Simulation summary

Formula	Space group	Method	Density [g/cm³]
tetragonal BaSr2Ca9 intermetallic	P4/mmm	r2SCAN	1.98